Computed values

| Formula | Symmetry | Theory | Elastic constant C12 [GPa] | Elastic constant C13 [GPa] | Elastic constant C33 [GPa] | Elastic constant C44 [GPa] | Maximum site-projected spin moment [Bohr magnetons] | νH |
|---|---|---|---|---|---|---|---|---|
| MgVN2 | R-3m | PBEsol | 86.11 | 119.1 | 466.0 | 150.8 | 0.128 | 0.203 |